{"compound": "SiO2/Si(001) interface", "system": "Si atom (bonded to 3 Si at 2.34 to 2.40 Å and 1 As at 2.39 Å; bonded to the added As; 1.9 Å into the Si from the interface) at a Si dangling bond (backed by three Si, a model of the Pb1 centre) with As in place of the Si (charge 0; 0.5 Å into the Si from the interface) in a stack", "method": "PBEsol ΔSCF on HSE06 geometries", "remark": "atoms' shifts narrowly missed their lab check; one small model of the interface; the frozen core made Si's shifts 12% too large in test molecules", "Si 2p core-level shift (CLS) referenced to the same atom in the defect-free cell [eV]": 0.24, "contribution of initial-state effects to the silicon 2p XPS shift compared with the same atom without the defect [eV]": 0.28, "final-state contribution to the Si 2p core-level shift relative to the same atom without the defect [eV]": -0.04}